Simulation summary

| Crystal | Space group | Case | Method | Bulk modulus [GPa] |
|---|---|---|---|---|
| AgAu2Zn | Pmmn | - | r²SCAN | 131 |
| orthorhombic BeSiN2 | Pna21 | - | GGA-PBE | 220 |
| trigonal Ir$_{3}$Pt$_{2}$B$_{3}$ | P3m1, No. 156 | - | r²SCAN | 274 |
| L10 MnGa | - | - | r²SCAN | 101 |
| orthorhombic Eu$_{2}$RuRh$_{4}$B$_{4}$ | Fmmm, No. 69 | - | r²SCAN | 179 |
| K3LuV2O8 | P-3m1 | - | r2SCAN+rVV10 | 55 |
| tetragonal LiBe$_{2}$BO$_{4}$ | I$\bar{4}$2m, No. 121 | - | r²SCAN | 206 |
| tetragonal Mg$_{2}$Ru$_{3}$IrSi$_{2}$ | P$\bar{4}$m2, No. 115 | - | r²SCAN | 219 |
| Fe3Ge | Pm-3m | - | r²SCAN | 170 |
| monoclinic Th$_{3}$B$_{2}$C$_{3}$ | P2/m, No. 10 | - | r²SCAN | 126 |
| Li4PdZnGe2 | P-4m2 | - | r²SCAN | 66 |
| NaPbVO4 | P-1 | no spin | r²SCAN | 31 |
| tetragonal Sr$_{2}$ZnN$_{2}$ | I4/mmm, No. 139 | - | r2SCAN+rVV10 | 75 |
| orthorhombic TbHO | Pnma, No. 62 | - | GGA-PBE | 109 |
| rhombohedral NaNbN$_{2}$ | R$\bar{3}$m, No. 166 | - | r2SCAN+rVV10 | 147 |
| EuNi2Pt3H3 | P6mm | - | r²SCAN | 152 |
| La3Ce4Th4 | I4/mmm | - | r²SCAN | 39 |
| Cs3BaMg2Bi3 | Pmmn | - | r2SCAN+rVV10 | 18 |
| monoclinic Zr$_{5}$Bi$_{3}$ | C2/c, No. 15 | - | GGA-PBE | 98 |
| hexagonal Tb$_{3}$TiBi$_{5}$ | P6$_{3}$/mcm, No. 193 | - | r2SCAN+rVV10 | 68 |
| TlCl2 | I41/a | - | r2SCAN+rVV10 | 20 |
| Ba2Cu3O4Cl2 | I4/mmm | - | r2SCAN+rVV10 | 59 |
| rocksaline MgMoN$_{2}$ | - | - | r²SCAN | 264 |
| trigonal BaPd$_{5}$H$_{6}$ | P3m1, No. 156 | - | r²SCAN | 97 |